{"formula": "Ge(110), with one H on each top Ge atom", "case": "etch step (*Ge)(*GeH)GeCl2 + HCl(g) → (*Ge)GeCl3 + *GeH2 (HCl breaking the Ge-Ge chain bond; once the site has reacted with 1 HCl), 1.36 nm² cell", "xc": "r2SCAN+rVV10", "remark": "other bonds change too", "zero-point correction to the reaction energy (from the separated reactants to the product) [eV]": 0.02}
{"formula": "Ta(110) with 0.8×10¹⁴ F/cm² on its terrace", "case": "etch step *Ta + *F → TaF(g) (the Ta is an adatom, and takes F from the terrace), 1.23 nm² surface cell", "xc": "r2SCAN+rVV10", "remark": "its electronic state is in doubt", "zero-point correction to the reaction energy (to the separated products) [eV]": -0.04}
{"formula": "2×1-reconstructed Si(001) with unrebonded SB steps, otherwise H-terminated", "case": "reaction BH2* + H* → BH* + H2(g) (elimination from an adsorbed fragment; the group's H leaves with the other site's H) at two neighbouring atoms of a step's edge (Si-BH2 and Si-H), 4.73 nm² surface cell", "xc": "r2SCAN+rVV10", "remark": "other bonds change too; the path's product lies well above the lowest", "zero-point correction to the reaction energy (to the separated products) [eV]": -0.17}
{"formula": "bare (110)-oriented GaP substrate", "case": "etch step *PH2 + *PH → *P + PH3(g) (PH3 forming from PH2 and a neighbouring PH; once the site has reacted with 3 HBr), 1.25 nm² surface cell", "xc": "r2SCAN+rVV10", "remark": "the initial surface may have a lower form; the product's form varies between like surfaces", "zero-point correction to the reaction energy (to the separated products) [eV]": -0.09}